According to r2SCAN+D3(BJ), ZrTaSe2Te2 (P-3m1, trigonal) has a lattice constant a of 3.735 Å, a lattice constant c of 12.98 Å, a density of 7.256 g/cm³, a mean distance to the nearest neighbour of 2.739 Å, a shortest distance from Ta to its first shell of neighbours of 2.796 Å and a longest distance from Ta to its first shell of neighbours of 2.796 Å. At the HSE06 level, Cd3InTa2Pd18 (I4mm) shows a formation energy of -0.56 eV/atom. According to r2SCAN, Cd5Hg2Te7 (R3m, rhombohedral) has a volume of 35.4 Å³/atom. At the SevenNet-l3i5 (machine-learned potential) level, Ta2SnS6 (P-1, triclinic) (remark: doubtful: it includes the strain energy of another functional's geometry) shows a formation energy of -0.75 eV/atom. According to LDA (VWN), TiMnTe4 (P-3m1, trigonal) (biaxially strained by +3% in the (0001) plane) has a net magnetic moment of 0.45 μB/atom. At the TM level, Ti5Mg3 (Cmmm, orthorhombic) shows a density of states within about 0.2 eV of the Fermi level of 1.452 states/eV per atom. At the WC level, Sc6RuS2 (P-62m) shows a density of states within about 0.2 eV of the Fermi level of 0.960 states/eV per atom. At the r2SCAN+rVV10 level, Pb2CdZnO2S2 (P3m1, trigonal) shows a formation energy of -1.05 eV/atom. At the PET-OMat-S (machine-learned potential) level, EuPd5 (P6/mmm, hexagonal) (biaxially strained by +1% in the (0001) plane) shows a volume of 18.9 Å³/atom. According to r2SCAN+D4, C26H16O2 (P2_1/c, monoclinic) (under 0.5 GPa pressure) (remark: doubtful: the cell isn't fully relaxed) has a hole mass (harmonic mean over directions) of 1.744 m_e. At the r2SCAN level, HfCrIr6 (P4/mmm) shows a net magnetic moment of 0.15 μB/atom. At the r2SCAN level, CrWB8 (Pmn2_1, orthorhombic) (under 8 GPa pressure) shows a volume of 7.8 Å³/atom. According to r2SCAN, BSb (P4_2/mnm, tetragonal) has a hole mass (harmonic mean over directions) of 0.261 m_e. According to LDA, Ti5Nb4Ir (P4/mmm, tetragonal) has a computed band gap of 0.00 eV. According to r2SCAN, Na2CdSiSe4 (I-42m, tetragonal) has a formation energy of -0.89 eV/atom. At the HISS level, Ca2YS3 (P-3m1, trigonal) shows a computed band gap of 0.00 eV.